Computed values

Task: estimate the r²SCAN result for NiGa3 (#164).
Answer: bulk modulus 93 GPa

Q: What does r²SCAN give for La2PdPtGe6 (P4mm)?
A: The volume is 20 Å³ per atom.

Task: estimate the r2SCAN+rVV10 result for Rb2LiGaBr6 (Fm-3m).
Answer: formation energy -1.5 eV per atom

Q: What does r2SCAN+rVV10 give for rubidium tetrachlorochromate(II) (Rb2CrCl4) (#64) (remark: the magnetic order is undecided)?
A: The net magnetic moment is 0.6 μB per atom.

Task: estimate the GGA-PBE result for GdRu3B2 (#191).
Answer: density 10.02 g/cm³, energy above competing phases -5 meV/atom, cohesive energy 6.52 eV/atom and states at Fermi level 0.62 per eV per atom

Task: estimate the a study of an altermagnet's splitting in HSE06 (with r2SCAN+rVV10's k-mesh correction) result for copper(II) chloride (CuCl2) (#29).
Answer: mean altermagnetic splitting in HSE06 0.011 eV

Task: estimate the r²SCAN result for ZrIr3B4 (#176).
Answer: density 13.44 g/cm³, energy above competing phases 4 meV/atom, cohesive energy 7.05 eV/atom and states at Fermi level 0.32 per eV per atom

Q: What does PBEsol+U+V give for potassium ferrite (KFeO2) (#33) (element: Fe)?
A: The mean U by linear response is 6.37 eV, the mean V to the ligands by linear response is 1.59 eV and the d share of the valence-band top by PBEsol+U+V is 13 %.

Q: What does rev-vdW-DF2 give for lithium zirconium nitride (Li2ZrN2) (#164)?
A: The density is 4.38 g/cm³ and the energy above competing phases is -112 meV/atom.

Task: estimate the r²SCAN result for TaIr5P (#123).
Answer: formation energy -0.6 eV per atom

Q: What does r2SCAN+rVV10 give for LiF·2H2O (#84)?
A: The net magnetic moment is 0.0 μB per atom.

Q: What does r²SCAN give for LiPrTiO4 (#129) (remark: 4f moments left out)?
A: The net magnetic moment is 0.0 μB per atom.

Task: estimate the r²SCAN result for La2Pd9Ga8 (#166).
Answer: net magnetic moment 0.0 μB per atom

Task: estimate the PET-OMat, harmonic (on a structure that the potential relaxed and DFT didn't) result for U2Ta (#191).
Answer: lowest optical phonon at Γ (negative if imaginary) by a learned potential 75 cm⁻¹, highest phonon at Γ without the LO shift by a learned potential 143 cm⁻¹, lowest phonon among the waves that double the cell (negative if imaginary) by a learned potential -69 cm⁻¹, most imaginary phonon (negative, or 0 if there is none) by a learned potential -69 cm⁻¹ and top of the phonon spectrum by a learned potential 176 cm⁻¹

Q: What does GGA-PBE give for Cs2CaF4 (I4/mmm)?
A: The density is 4.04 g/cm³, the energy above competing phases is -6 meV/atom and the cohesive energy is 4.37 eV/atom.

Q: What does HSE give for tungsten(VI) oxide (WO3) (#129)?
A: The theoretical least direct gap is 1.74 eV.
Experimentally, WO3 (P21/c) has a smallest direct gap of 3.5 eV (direct optical gap, photoelectrochemical).

Q: What does r²SCAN give for LiRh (#221)?
A: The density is 7.58 g/cm³, the energy above competing phases is 244 meV/atom, the cohesive energy is 3.44 eV/atom and the states at Fermi level is 0.89 per eV per atom.

Task: estimate the G₀W₀@r2SCAN result for CaGeN2 (#122).
Answer: least direct gap by G0W0 from r2SCAN 4.33 eV and excess of the least direct gap over the band gap by G0W0 from r2SCAN 0.00 eV

Q: What does r2SCAN+rVV10 give for Sm2ZrN2S2 (#166)?
A: The density is 6.11 g/cm³ and the energy above competing phases is 516 meV/atom.

Q: What does r2SCAN+rVV10 give for CsMg4Bi3 (#63)?
A: The formation energy is -0.5 eV per atom.

Q: What does r²SCAN give for BaSrTi2N4 (#99)?
A: The volume is 15 Å³ per atom.

Task: estimate the r2SCAN+rVV10 result for Fe2SeS (#99).
Answer: largest atomic moment 2.96 μB, magnetisation 0.00 T and lead of parallel spins over the best other order -358 meV per magnetic atom

Task: estimate the r²SCAN result for MgMnGe (P4/nmm).
Answer: density 4.79 g/cm³, energy above competing phases -36 meV/atom, cohesive energy 3.24 eV/atom and states at Fermi level 0.29 per eV per atom

Task: estimate the HSE result for sulvanite-type copper niobium sulfide.
Answer: theoretical band gap 2.6 eV